Calculated properties

formula & symmetry & functional & bulk modulus [GPa] \\
\hline
Li2VNbO6 & R-3 & DFT-PBE & 144 \\
Al4SbAs3 & P-43m & PET-MAD-S 1.6 (machine-learned potential) & 62 \\